* VO2(M1) in P21/c, bands: r2scan, kelvin: 600: r2SCAN+DMFT on the frontier bands at 600 K, paramagnetic lasting local moment by DMFT on the frontier bands 1 μB